Calculations on 6.25 cat.% Y-doped HfO₂ in the m-phase (P21/c) with 1.56% of its O sites vacant for charge balance and the dopants progressively filling adjoining cation layers perpendicular to the b direction of the ferroelectric cell (relaxed lattice, Hf₃₀Y₂O₆₃ simulation cell) with DFT (PBEsol) yield a tr(ε^S)/3 (static, relative) of 18.1, a lowest principal static κ at fixed strain of 15.1, an intermediate principal static dielectric constant (strain-clamped) of 18.8 and a maximum principal value of the clamped static dielectric tensor (constant strain) of 20.4. With DFT (PBEsol), we obtain for perovskite BaTiO3 with 4 K for Ba and 4 Nb for Ti in 8 formula units (one quasi-random cell, stress-free, space group Cc, pseudocubic axes a ≤ b ≤ c, single domain at 0 K and fixed strain) (remark: the same calculation in r2SCAN+rVV10 missed its lab check; the cell is polar, so this may be a frozen ferroelectric's response) an orientationally averaged static dielectric constant of 152, a static dielectric constant along a of 138, a static permittivity in the b direction of 159 and a static dielectric constant along c of 159.